First-principles data

According to harmonic transition-state theory on rev-vdW-DF2, SiIOC(CH3)(CHC(CH3)(O))* → acac* + SiI* on the Si-terminated (011) surface of MnP-type RhSi (b < a < c) (acac: acetylacetonate) (remark: this method missed its lab check on barriers) has a log10(k1/s⁻¹), forward step, T = 200 °C of -0.3, a log10(k1/s⁻¹), forward step, T = 300 °C of 2.3, a log10(k1/s⁻¹), forward step, T = 400 °C of 4.2 and a log10 of the site-normalized backward rate constant in s⁻¹ at unit coverages, 300 °C of 10.9.

According to harmonic transition-state theory on r²SCAN+rVV10//rev-vdW-DF2, the reaction Pt(MeCp)(CH3)3* → Pt(MeCp)(CH2)(CH3)2* + H* on Pt(111) (remark: the same calculation in rev-vdW-DF2 missed its lab check on barriers) has a log10(k1/s⁻¹), forward step, T = 200 °C of 3.3, a log10(k1/s⁻¹), forward step, T = 300 °C of 4.9, a log10(k1/s⁻¹), forward step, T = 400 °C of 6.1, a log10 of the site-normalized backward rate constant in s⁻¹ at unit coverages, 300 °C of -10.3 and a log10 of the reaction probability per gas-surface collision at 300 °C of 0.0.

According to harmonic transition-state theory on rev-vdW-DF2, the reaction CH3N* → CH2N* + H* on Al/Co-terminated CoAl(110) (remark: this method missed its lab check on barriers) has a log10(k1/s⁻¹), forward step, T = 200 °C of 9.7, a log10(k1/s⁻¹), forward step, T = 300 °C of 10.2, a log10(k1/s⁻¹), forward step, T = 400 °C of 10.6 and a log10 of the site-normalized backward rate constant in s⁻¹ at unit coverages, 300 °C of 5.4.

At the harmonic transition-state theory on rev-vdW-DF2 level, the splitting of surface-bound Ta(NH)I4 into surface-bound TaI4 and NH on the nitrogen-terminated (10-11) face of the epsilon phase of TaN (remark: this method missed its lab check on barriers) shows a log10(k1/s⁻¹), forward step, T = 200 °C of 0.2, a log10(k1/s⁻¹), forward step, T = 300 °C of 2.3, a log10(k1/s⁻¹), forward step, T = 400 °C of 3.8 and a log10 of the site-normalized backward rate constant in s⁻¹ at unit coverages, 300 °C of 0.4.

At the harmonic transition-state theory on optB88-vdW//rev-vdW-DF2 level, SiF4* → SiF3* + F* on W(110) (remark: the same calculation in rev-vdW-DF2 missed its lab check on barriers; DFT didn't follow the whole path) shows a log10(k1/s⁻¹), forward step, T = 200 °C of 9.4, a log10(k1/s⁻¹), forward step, T = 300 °C of 9.8, a log10(k1/s⁻¹), forward step, T = 400 °C of 10.1, a log10 of the site-normalized backward rate constant in s⁻¹ at unit coverages, 300 °C of 3.5 and a log10 of the reaction probability per gas-surface collision at 300 °C of -2.7.

At the harmonic transition-state theory on rev-vdW-DF2 level, CHNC* → CH* + CN* on Mo(111) (remark: this method missed its lab check on barriers) shows a log10(k1/s⁻¹), forward step, T = 200 °C of 6.6, a log10(k1/s⁻¹), forward step, T = 300 °C of 7.7, a log10(k1/s⁻¹), forward step, T = 400 °C of 8.6 and a log10 of the site-normalized backward rate constant in s⁻¹ at unit coverages, 300 °C of -1.8.

According to harmonic transition-state theory on r²SCAN+rVV10//rev-vdW-DF2, CH3C(O)2CHC(CH3)O* → CH3C(O)2CHC(CH2)O* + H* on Ru(10-11) (remark: the same calculation in rev-vdW-DF2 missed its lab check on barriers) has a log10(k1/s⁻¹), forward step, T = 200 °C of 11.3, a log10(k1/s⁻¹), forward step, T = 300 °C of 11.6, a log10(k1/s⁻¹), forward step, T = 400 °C of 11.9 and a log10 of the site-normalized backward rate constant in s⁻¹ at unit coverages, 300 °C of 5.6.

At the harmonic transition-state theory on RPBE//rev-vdW-DF2 level, the reaction CH3C(CH)C(CH2)CH2* → CH3C(C)C(CH2)CH2* + H* on Al-terminated RuAl(100) shows a log10(k1/s⁻¹), forward step, T = 200 °C of -4.8, a log10(k1/s⁻¹), forward step, T = 300 °C of -1.8, a log10(k1/s⁻¹), forward step, T = 400 °C of 0.4 and a log10 of the site-normalized backward rate constant in s⁻¹ at unit coverages, 300 °C of 8.0.

At the harmonic transition-state theory on optB88-vdW//rev-vdW-DF2 level, the reaction Cu(acac)2* → Cu(CH3C(O)CHC(CH2)O)(acac)* + H* on Al-terminated θ-CuAl2(001) precovered with 2.7 C2H5 per nm² (1.83 nm² cell, acac: acetylacetonate) (remark: the same calculation in rev-vdW-DF2 missed its lab check on clean surfaces' barriers; the surface itself rearranges; a bond is so stretched that an adsorbate may be little more than its pieces; it may split as it lands; may be too fast, as any rise to the separated fragments isn't counted) shows a log10(k1/s⁻¹), forward step, T = 200 °C of 5.2, a log10(k1/s⁻¹), forward step, T = 300 °C of 6.6 and a log10(k1/s⁻¹), forward step, T = 400 °C of 7.5.

At the harmonic transition-state theory on RPBE//rev-vdW-DF2 level, the reaction CH2C* → CH2* + C* on Si-terminated TiSi(210) (axes b < c < a) shows a log10(k1/s⁻¹), forward step, T = 200 °C of -7.0, a log10(k1/s⁻¹), forward step, T = 300 °C of -3.5 and a log10(k1/s⁻¹), forward step, T = 400 °C of -1.1.

According to harmonic transition-state theory on r²SCAN+rVV10//rev-vdW-DF2, the reaction CH3C(C)NC* → CH2C(C)NC* + H* on Co/Si-terminated CoSi(100) (remark: the same calculation in rev-vdW-DF2 missed its lab check on barriers; the slab's lower magnetic state isn't used) has a log10(k1/s⁻¹), forward step, T = 200 °C of 7.7, a log10(k1/s⁻¹), forward step, T = 300 °C of 8.6, a log10(k1/s⁻¹), forward step, T = 400 °C of 9.2 and a log10 of the site-normalized backward rate constant in s⁻¹ at unit coverages, 300 °C of 9.6.

According to harmonic transition-state theory on r²SCAN+rVV10//rev-vdW-DF2, H atom transfer from adsorbed SiH2 to the Si-terminated CoSi2(111) surface, leaving SiH* (remark: the same calculation in rev-vdW-DF2 missed its lab check on barriers) has a log10(k1/s⁻¹), forward step, T = 200 °C of 3.5, a log10(k1/s⁻¹), forward step, T = 300 °C of 5.2, a log10(k1/s⁻¹), forward step, T = 400 °C of 6.3 and a log10 of the site-normalized backward rate constant in s⁻¹ at unit coverages, 300 °C of 0.8.

According to harmonic transition-state theory on RPBE//rev-vdW-DF2, the reaction AlBr2Cl* → AlBrCl* + Br* on Al-terminated Al3Ti(110) has a log10(k1/s⁻¹), forward step, T = 200 °C of 11.1, a log10(k1/s⁻¹), forward step, T = 300 °C of 11.3, a log10(k1/s⁻¹), forward step, T = 400 °C of 11.5, a log10 of the site-normalized backward rate constant in s⁻¹ at unit coverages, 300 °C of 11.0 and a log10 of the reaction probability per gas-surface collision at 300 °C of 0.0.

At the harmonic transition-state theory on rev-vdW-DF2 level, Al(N(CH3)2)2F(ad) → Al(N(CH3)2)2(ad) + F(ad) on Al3Ta(110) (Al-terminated) (remark: this method missed its lab check on barriers) shows a log10(k1/s⁻¹), forward step, T = 200 °C of 5.1, a log10(k1/s⁻¹), forward step, T = 300 °C of 6.5, a log10(k1/s⁻¹), forward step, T = 400 °C of 7.6, a log10 of the site-normalized backward rate constant in s⁻¹ at unit coverages, 300 °C of 12.3 and a log10 of the reaction probability per gas-surface collision at 300 °C of 0.0.

At the harmonic transition-state theory on optB88-vdW//rev-vdW-DF2 level, the bond-breaking step that turns adsorbed CH2CHCHCH2 into adsorbed CH2CHCHCH plus hydrogen adatom on N/Ti-terminated TiN(100) (remark: the same calculation in rev-vdW-DF2 missed its lab check on barriers) shows a log10(k1/s⁻¹), forward step, T = 200 °C of -6.9, a log10(k1/s⁻¹), forward step, T = 300 °C of -3.3, a log10(k1/s⁻¹), forward step, T = 400 °C of -0.7, a log10 of the site-normalized backward rate constant in s⁻¹ at unit coverages, 300 °C of 7.0 and a log10 of the reaction probability per gas-surface collision at 300 °C of -10.4.

According to harmonic transition-state theory on RPBE//rev-vdW-DF2, SiH2CH2CHCH2* decomposition to CH2CHCH2* + SiH2* on an Ni-terminated δ-Ni2Si(100) slab with axes labelled so that b < a < c has a log10(k1/s⁻¹), forward step, T = 200 °C of 0.8, a log10(k1/s⁻¹), forward step, T = 300 °C of 3.0, a log10(k1/s⁻¹), forward step, T = 400 °C of 4.6 and a log10 of the site-normalized backward rate constant in s⁻¹ at unit coverages, 300 °C of 5.5.

According to harmonic transition-state theory on r²SCAN+rVV10//rev-vdW-DF2, the reaction AlCl3* + ScI3* → AlCl3I* + ScI2* on Al/Sc-terminated Al3Sc(111) (remark: the same calculation in rev-vdW-DF2 missed its lab check on barriers; only an estimate, as no saddle converged; further bonds break past the saddle) has a 200 °C forward rate constant per site at unit coverages, log10(k/s⁻¹) of -1.6, a 300 °C forward rate constant per site at unit coverages, log10(k/s⁻¹) of 1.0, a 400 °C forward rate constant per site at unit coverages, log10(k/s⁻¹) of 2.8 and a log10 of the site-normalized backward rate constant in s⁻¹ at unit coverages, 300 °C of 13.1.

According to harmonic transition-state theory on RPBE//rev-vdW-DF2, the reaction CH2NH2* → CH2NH* + H* on Al/Ir-terminated IrAl(110) has a log10(k1/s⁻¹), forward step, T = 200 °C of 3.7, a log10(k1/s⁻¹), forward step, T = 300 °C of 5.3, a log10(k1/s⁻¹), forward step, T = 400 °C of 6.5 and a log10 of the site-normalized backward rate constant in s⁻¹ at unit coverages, 300 °C of 3.8.

According to harmonic transition-state theory on rev-vdW-DF2, the decomposition of the WF adsorbate to W and F adatoms on silicon-terminated tetragonal WSi2(112) (remark: this method missed its lab check on barriers) has a log10(k1/s⁻¹), forward step, T = 200 °C of 1.4, a log10(k1/s⁻¹), forward step, T = 300 °C of 3.3, a log10(k1/s⁻¹), forward step, T = 400 °C of 4.7 and a log10 of the site-normalized backward rate constant in s⁻¹ at unit coverages, 300 °C of 7.9.

At the harmonic transition-state theory on rev-vdW-DF2 level, the reaction cyclo[CH2CH2CH2CH2CH2]* → cyclo[CH2CH2CH2CH2CH]* + H* on Rh(111) (remark: this method missed its lab check on barriers) shows a log10(k1/s⁻¹), forward step, T = 200 °C of 7.2, a log10(k1/s⁻¹), forward step, T = 300 °C of 8.2, a log10(k1/s⁻¹), forward step, T = 400 °C of 8.8, a log10 of the site-normalized backward rate constant in s⁻¹ at unit coverages, 300 °C of 7.4 and a log10 of the reaction probability per gas-surface collision at 300 °C of -2.3.

At the harmonic transition-state theory on r²SCAN+rVV10//rev-vdW-DF2 level, the reaction Pt(Cp)* + H* → Pt* + CpH* on Si-terminated PtSi(011) (axes b < a < c) (remark: the same calculation in rev-vdW-DF2 missed its lab check on barriers; only an estimate, as no saddle converged) shows a 200 °C forward rate constant per site at unit coverages, log10(k/s⁻¹) of -4.5, a 300 °C forward rate constant per site at unit coverages, log10(k/s⁻¹) of -1.1, a 400 °C forward rate constant per site at unit coverages, log10(k/s⁻¹) of 1.2 and a log10 of the site-normalized backward rate constant in s⁻¹ at unit coverages, 300 °C of 1.5.

According to harmonic transition-state theory on rev-vdW-DF2, the reaction CH3C(CH3)OH* → CH3C(CH2)OH* + H* on Ir(111) (remark: this method missed its lab check on barriers) has a log10(k1/s⁻¹), forward step, T = 200 °C of 8.8, a log10(k1/s⁻¹), forward step, T = 300 °C of 9.5, a log10(k1/s⁻¹), forward step, T = 400 °C of 10.0 and a log10 of the site-normalized backward rate constant in s⁻¹ at unit coverages, 300 °C of 6.1.

At the harmonic transition-state theory on optB88-vdW//rev-vdW-DF2 level, adsorbed HCl + adsorbed O → adsorbed OH + adsorbed Cl over Co(0001) (remark: the same calculation in rev-vdW-DF2 missed its lab check on barriers; the path may rise further; only an estimate, as no saddle converged) shows a 200 °C forward rate constant per site at unit coverages, log10(k/s⁻¹) of 10.8, a 300 °C forward rate constant per site at unit coverages, log10(k/s⁻¹) of 10.9, a 400 °C forward rate constant per site at unit coverages, log10(k/s⁻¹) of 11.1 and a log10 of the site-normalized backward rate constant in s⁻¹ at unit coverages, 300 °C of 0.4.

According to harmonic transition-state theory on r²SCAN+rVV10//rev-vdW-DF2, the reaction Al(N(CH3)2)Br2* → Al(N(CH3)2)Br* + Br* on Al-terminated γ-TiAl(110) (remark: the same calculation in rev-vdW-DF2 missed its lab check on barriers; the slab's lower magnetic state isn't used) has a log10(k1/s⁻¹), forward step, T = 200 °C of 10.5, a log10(k1/s⁻¹), forward step, T = 300 °C of 10.8, a log10(k1/s⁻¹), forward step, T = 400 °C of 11.1, a log10 of the site-normalized backward rate constant in s⁻¹ at unit coverages, 300 °C of 11.5 and a log10 of the reaction probability per gas-surface collision at 300 °C of 0.0.